WMoSi4 (Cmmm), (100) surface, 11.2 Å film by DFT-PBEsol => WF 4.32 eV